Simulation summary

α-quartz SiO2(0001) with 9.7 geminal silanols per nm², C atom (bonded to 3 H and In; one of 3 alike) of intact adsorbed InMe3, coverage 0.70 per nm²
functional: HSE06 ΔSCF on r²SCAN+rVV10 geometries
remark: its lab check passed, but had no case like this
E_B(C 1s) (adsorbate-free surface E_vac = 0, calibrated to one experimental line): 288.65 eV